First-principles data

Calculations on C<sub>2</sub>H<sub>6</sub>* on Al-terminated NiAl(100) with r2SCAN+rVV10//rev-vdW-DF2 (remark: the same calculation in rev-vdW-DF2 missed its lab check on binding energies) yield a harmonic Gibbs free energy of adsorption at 10 Pa and 200 °C of 0.73 eV, a harmonic Gibbs free energy of adsorption at 10 Pa and 300 °C of 0.90 eV and a harmonic Gibbs free energy of adsorption at 10 Pa and 400 °C of 1.08 eV.
Calculations on CH<sub>2</sub>CHCCH on the (100) surface of rhodium with RPBE//rev-vdW-DF2 (remark: the same calculation in rev-vdW-DF2 missed its lab check on binding energies) yield a harmonic Gibbs free energy of adsorption at 10 Pa and 200 °C of -1.32 eV, a harmonic Gibbs free energy of adsorption at 10 Pa and 300 °C of -1.02 eV and a harmonic Gibbs free energy of adsorption at 10 Pa and 400 °C of -0.72 eV.
With rev-vdW-DF2, we obtain for Al(N(CH3)2)(CH3)2 adsorbed on Al-terminated D023-ZrAl3(110) (remark: this method missed its lab check on binding energies; some starts fell apart, so it may be short-lived) a harmonic Gibbs free energy of adsorption at 10 Pa and 200 °C of -0.44 eV, a harmonic Gibbs free energy of adsorption at 10 Pa and 300 °C of -0.13 eV and a harmonic Gibbs free energy of adsorption at 10 Pa and 400 °C of 0.18 eV.
Calculations on Al(CH2CHCH2)(CH3)2 adsorbed on Al-terminated Ni2Al3(10-11) with RPBE//rev-vdW-DF2 (remark: the same calculation in rev-vdW-DF2 missed its lab check on binding energies) yield a harmonic Gibbs free energy of adsorption at 10 Pa and 200 °C of 0.33 eV, a harmonic Gibbs free energy of adsorption at 10 Pa and 300 °C of 0.63 eV and a harmonic Gibbs free energy of adsorption at 10 Pa and 400 °C of 0.92 eV.
Calculations on ring adsorbate cyclo[CH<sub>2</sub>CH<sub>2</sub>CH<sub>2</sub>CH<sub>2</sub>CH<sub>2</sub>CH<sub>2</sub>CH<sub>2</sub>CH<sub>2</sub>] on θ-CuAl<sub>2</sub>(101) (Al/Cu-terminated) with optB88-vdW//rev-vdW-DF2 (remark: the same calculation in rev-vdW-DF2 missed its lab check on binding energies) yield a harmonic Gibbs free energy of adsorption at 10 Pa and 200 °C of 0.58 eV, a harmonic Gibbs free energy of adsorption at 10 Pa and 300 °C of 0.83 eV and a harmonic Gibbs free energy of adsorption at 10 Pa and 400 °C of 1.07 eV.
Calculations on Ru(EtCp)2 adsorbed on Al/Ru-terminated RuAl(110) with rev-vdW-DF2 (remark: this method missed its lab check on binding energies) yield a harmonic Gibbs free energy of adsorption at 10 Pa and 200 °C of 0.03 eV, a harmonic Gibbs free energy of adsorption at 10 Pa and 300 °C of 0.32 eV and a harmonic Gibbs free energy of adsorption at 10 Pa and 400 °C of 0.61 eV.
Calculations on Al(N(CH3)2)Cl2 adsorbed on Al/Cu-terminated η2-CuAl(001) (axes b < c < a) with RPBE//rev-vdW-DF2 (remark: the same calculation in rev-vdW-DF2 missed its lab check on binding energies) yield a harmonic Gibbs free energy of adsorption at 10 Pa and 200 °C of -0.06 eV, a harmonic Gibbs free energy of adsorption at 10 Pa and 300 °C of 0.23 eV and a harmonic Gibbs free energy of adsorption at 10 Pa and 400 °C of 0.51 eV.
With rev-vdW-DF2, we obtain for Si(CH<sub>3</sub>)<sub>3</sub>(N(C(CH<sub>3</sub>)(NCH<sub>3</sub>))(CH<sub>3</sub>)) adsorbed on the (111) surface of nickel (remark: this method missed its lab check on binding energies) a harmonic Gibbs free energy of adsorption at 10 Pa and 200 °C of 0.22 eV, a harmonic Gibbs free energy of adsorption at 10 Pa and 300 °C of 0.57 eV and a harmonic Gibbs free energy of adsorption at 10 Pa and 400 °C of 0.93 eV.